Q: What does PBEsol on HSE06 geometries give for Cr_Si in Si (charge 0, spin 1, about Td symmetry, nucleus: Si with 3 Si at 2.35 Å and 1 Cr at 2.44 Å, 2.44 Å from the atom with the most spin, mean of 4 alike) (remark: may be spin-contaminated)?
A: The integrated spin magnetization in the atom's Voronoi volume is -0.086 electrons.

Q: What does PBEsol on HSE06 geometries give for Co_Si in 4H-SiC (4H polytype, charge -2, spin 3/2, on the hexagonal site of Si, about C3v symmetry, nucleus: Si with 4 C at 1.82 to 1.91 Å, 3.07 Å from the atom with the most spin, mean of 3 alike)?
A: The integrated spin magnetization in the atom's Voronoi volume is 0.015 electrons.